compound	case	method	remark	result
Si(110), with one H on each top Si atom, after replacing 2.4 H per nm² by I	reaction H(surface) + HI(g) → I(surface) + H2(g), 1.25 nm² cell	HSE06//r2SCAN+rVV10	r2SCAN+rVV10 missed its lab check on metals	mean ΔE_rxn from zero up to this coverage -0.62 eV; mean ΔE_rxn from 0.8 nm⁻² up to this coverage -0.61 eV
initially bare GaAs(110), after adsorbing 26.6 O per nm²	reaction 1/2 O2(g) → O(surface), 1.35 nm² cell	r2SCAN+rVV10	this method missed its lab check on metals; a rebuilt layer, which a real surface needn't reach	mean ΔE_rxn from zero up to this coverage -2.46 eV; mean ΔE_rxn from 17.7 nm⁻² up to this coverage -2.39 eV
rearranged form of fluorinated rutile TiO2(110), with terminal F and bridging F, after replacing 3.5 O per nm² by 2 F each	reaction O(surface) + 2 HF(g) → 2 F(surface) + H2O(g), 1.15 nm² cell	RPBE//r2SCAN+rVV10	not checked against measurements; a rebuilt layer, which a real surface needn't reach; sensitive to the slab's thickness	mean ΔE_rxn from zero up to this coverage -0.89 eV; mean ΔE_rxn from 2.6 nm⁻² up to this coverage -0.79 eV
initially bare rutile GeO2(110), after replacing 0.9 O per nm² by 2 Br each	reaction O(surface) + Br2(g) → 2 Br(surface) + 1/2 O2(g), 1.07 nm² cell	HSE06//r2SCAN+rVV10	not checked against measurements; sensitive to the slab's thickness	mean ΔE_rxn from zero up to this coverage 0.59 eV